- (101)-oriented α-cristobalite SiO2 with a single-silanol surface concentration of 4.9 × 10¹⁴ cm⁻², Sb atom (in C2H7NSSb; bonded to N and S, and to O of the surface) of the adsorbed product of the step O-Sb(NMe2)2* + H2S → O-Sb(NMe2)(SH)* + HNMe2 (earlier: Sb(NMe2)3 binds at O-H and loses NMe2 as HNMe2), 0.61 nm⁻² coverage: r2SCAN ΔSCF on r2SCAN+rVV10 geometries (remark: its lab check passed, but had no case like this; its calibration, in a metal, may not carry over; the product may have lower forms; less sure, as electrons probably drifted into a level that the hole pulls down) Sb 3d5/2 binding energy (referenced to the vacuum level of the adsorbate-free surface, calibrated to one measured line) 535.91 eV